First-principles data

Ba5Re3O15Cl (P63cm), O vacancy, site 12d at 0.13 0.39 0.94 | r2SCAN with HSE06 band edges (remark: further charges may be stable) | transition level above valence band (+2/+1) 2.22 eV | transition level below conduction band (+2/+1) 1.88 eV | transition level above valence band (+1/0) 2.99 eV | transition level below conduction band (+1/0) 1.11 eV
CaZrSi2O7 (C2), O vacancy, site 2b at 0 0.23 0.5 | r2SCAN with HSE06 band edges (remark: further charges may be stable) | transition level above valence band (+2/0) 3.98 eV | transition level below conduction band (+2/0) 2.61 eV
Mg2InSbN4 (Pmn2_1), V_{Mg} center | r2SCAN with HSE06 band edges (remark: further charges may be stable) | transition level above valence band (+3/+2) 0.31 eV | transition level below conduction band (+3/+2) 1.94 eV | transition level above valence band (+2/0) 1.23 eV | transition level below conduction band (+2/0) 1.01 eV | transition level above valence band (0/-2) 1.79 eV | transition level below conduction band (0/-2) 0.45 eV
In3AlP4 (P-43m), P on In's site | HSE06 hybrid DFT | transition level above valence band (+2/+1) 1.18 eV | transition level below conduction band (+2/+1) 0.83 eV | transition level above valence band (+1/0) 1.34 eV | transition level below conduction band (+1/0) 0.66 eV | transition level above valence band (0/-1) 1.85 eV | transition level below conduction band (0/-1) 0.16 eV
monoclinic ZrO2, (F_{i}–Sr_{Zr}) defect complex | PBE0 (remark: Sr_Zr–F_i(0) can rearrange into a lower defect; the host may rearrange around Sr_Zr–F_i(0); Sr_Zr–F_i(-1) can rearrange into a lower defect; the host may rearrange around Sr_Zr–F_i(-1); Sr_Zr–F_i can rearrange into a lower defect) | transition level above valence band (0/-1) 1.08 eV
hexagonal ZnS, Cl_{S} center | HSE06 hybrid DFT (remark: further charges may be stable) | transition level above valence band (+1/-1) 3.36 eV | transition level below conduction band (+1/-1) 0.08 eV
LaPdSbO6 (P312), Fe_{Sb} center | HSE06 hybrid DFT (remark: further charges may be stable) | transition level above valence band (+1/0) 0.43 eV | transition level below conduction band (+1/0) 3.12 eV | transition level above valence band (0/-2) 1.78 eV | transition level below conduction band (0/-2) 1.77 eV
Bi2TeO6 (P21/c), interstitial H | HSE06 hybrid DFT (remark: further charges may be stable) | transition level above valence band (+1/-1) 3.17 eV | transition level below conduction band (+1/-1) 1.74 eV
Ba2Ge (Pnma), Nd on Ba's site, site 4c at 0.15 0.25 0.58 | r2SCAN with HSE06 band edges (remark: further charges may be stable; 4f levels left out) | transition level above valence band (+1/0) 0.31 eV | transition level below conduction band (+1/0) 0.00 eV
ordered Ge0.4375Si0.5625 (Pm), H_{i} center | HSE06 hybrid DFT | transition level above valence band (+1/-1) 0.52 eV | transition level below conduction band (+1/-1) 0.47 eV
ordered Cd0.2Zn0.8Se (I-4m2), Se_{Cd} center | DD-RSH-CAM (remark: further charges may be stable) | transition level above valence band (+2/+1) 0.35 eV | transition level below conduction band (+2/+1) 2.35 eV | transition level above valence band (+1/0) 0.69 eV | transition level below conduction band (+1/0) 2.02 eV | transition level above valence band (0/-2) 2.12 eV | transition level below conduction band (0/-2) 0.58 eV
Bi10Mo3O24 (C2), Mo vacancy, site 4c at 0.13 0.96 0.93 | r2SCAN with HSE06 band edges (remark: further charges may be stable; From another starting structure this defect rearranged the whole cell, so a lower form exists, its energies are upper limits, and its levels may be wrong) | transition level above valence band (+1/-1) 1.44 eV | transition level below conduction band (+1/-1) 2.38 eV | transition level above valence band (-1/-2) 1.53 eV | transition level below conduction band (-1/-2) 2.28 eV | transition level above valence band (-2/-3) 1.92 eV | transition level below conduction band (-2/-3) 1.90 eV
molybdenite (MoS2) (P6_3/mmc), (Re_{Mo}–O_{S}) defect complex | r2SCAN meta-GGA | transition level above valence band (+1/0) 0.74 eV
TlLaGeSe4 (Pbca), N_{Se} center, Wyckoff position 8c at (0.09, 0.66, 0.7) | r2SCAN+rVV10 with HSE06 band edges | transition level above valence band (+1/0) 0.15 eV | transition level below conduction band (+1/0) 1.84 eV | transition level above valence band (0/-1) 0.23 eV | transition level below conduction band (0/-1) 1.76 eV
Tm2Ti2O7 (Fd-3m), V_{Ti} center | r2SCAN with HSE06 band edges (remark: 4f levels left out) | transition level above valence band (+1/0) 1.58 eV | transition level below conduction band (+1/0) 2.83 eV | transition level above valence band (0/-4) 1.71 eV | transition level below conduction band (0/-4) 2.70 eV
Cu2HgSnTe2Se2 (C2), V_{Sn} center | HSE06 hybrid DFT (remark: further charges may be stable) | transition level above valence band (+2/+1) 0.31 eV | transition level below conduction band (+2/+1) 0.06 eV
cubic Sc2O3 (Ia-3), (Si_{Sc}–F_{O}) defect complex | r2SCAN meta-GGA | transition level above valence band (+2/0) 3.93 eV | transition level above valence band (0/-2) 4.46 eV
Rb2Sb2Se3S (P1), Te_{Sb} center, 1a site at (0.57, 0.44, 0.99) | HSE06 hybrid DFT | transition level above valence band (+1/-1) 1.12 eV | transition level below conduction band (+1/-1) 1.03 eV
half-Heusler TiPtGe, Sb_{Ge} center | r2SCAN with HSE06 band edges (remark: further charges may be stable) | transition level above valence band (+1/0) 1.61 eV | transition level below conduction band (+1/0) 0.02 eV
ordered Mg0.5Cd0.5O (R3m), Ni_{Mg} center | HSE06 hybrid DFT (remark: further charges may be stable) | transition level above valence band (+1/0) 0.86 eV | transition level below conduction band (+1/0) 1.31 eV
ZnGeAsP (Cc), Zn vacancy | DD-RSH-CAM | transition level above valence band (+2/0) 0.21 eV | transition level below conduction band (+2/0) 1.47 eV | transition level above valence band (0/-2) 0.29 eV | transition level below conduction band (0/-2) 1.39 eV
PdSeO4 (C2/c), Nd on Pd's site | HSE06 hybrid DFT (remark: 4f levels left out) | transition level above valence band (+1/-1) 1.99 eV | transition level below conduction band (+1/-1) 1.31 eV
CdBe2Se3 (Fdd2), F_{Se} center, on the 16b lattice site at 0.03, 0.42, 0.62 | HSE06 hybrid DFT (remark: further charges may be stable) | transition level above valence band (+1/-1) 1.89 eV | transition level below conduction band (+1/-1) 1.45 eV
Ge7Si25 (P1), Al on Ge's site, site 1a at 1.0 0.99 0.25 | HSE06 hybrid DFT | transition level above valence band (0/-1) 0.03 eV | transition level below conduction band (0/-1) 1.03 eV
MoSeS (P-3m1), Se_{Mo} center | HSE06 hybrid DFT | transition level above valence band (0/-1) 0.65 eV | transition level below conduction band (0/-1) 0.65 eV
InGaZnO4 (P2/m), N_{O} center, long-range-ordered alloy | PBE0 (remark: N_O(+4) may not be converged) | transition level above valence band (+4/0) 1.43 eV
SrCa2Se3 (P-3m1), Se vacancy, site 1b at 0 0 0.5 | HSE06 hybrid DFT (remark: further charges may be stable) | transition level above valence band (+2/+1) 1.51 eV | transition level below conduction band (+2/+1) 1.46 eV | transition level above valence band (+1/0) 2.43 eV | transition level below conduction band (+1/0) 0.54 eV
AgC6F5 (Cmcm), V_{C} center, Wyckoff position 4c at (0, 0.4, 0.25) | HSE06 hybrid DFT (remark: further charges may be stable) | transition level above valence band (0/-1) 2.17 eV | transition level below conduction band (0/-1) 1.82 eV | transition level above valence band (-1/-2) 3.60 eV | transition level below conduction band (-1/-2) 0.40 eV
PoO2 (Fm-3m), H_{i} center | r2SCAN with HSE06 band edges | transition level above valence band (+1/-1) 2.34 eV | transition level below conduction band (+1/-1) 0.24 eV
bixbyite In2O3 (Ia-3), interstitial Cu | HSE06 hybrid DFT | transition level above valence band (+2/+1) 1.46 eV | transition level below conduction band (+2/+1) 1.13 eV | transition level above valence band (+1/0) 2.57 eV | transition level below conduction band (+1/0) 0.03 eV
CdZnSe2 (I-42d), Zn vacancy | r2SCAN+rVV10 with HSE06 band edges (remark: further charges may be stable) | transition level above valence band (-1/-2) 0.89 eV | transition level below conduction band (-1/-2) 1.02 eV
β-Sr2SiO4 (P2_1/c), O_{i} center | r2SCAN with HSE06 band edges (remark: further charges may be stable) | transition level above valence band (+1/0) 0.93 eV | transition level below conduction band (+1/0) 5.41 eV | transition level above valence band (0/-1) 2.82 eV | transition level below conduction band (0/-1) 3.52 eV | transition level above valence band (-1/-2) 2.94 eV | transition level below conduction band (-1/-2) 3.40 eV